| Crystal | Symmetry | System | Method | Formation enthalpy [eV] |
|---|---|---|---|---|
| CuTe4Y5 | No. 87 | neutral Te vacancy, Te-rich chemical potentials | r2SCAN | 4.13 |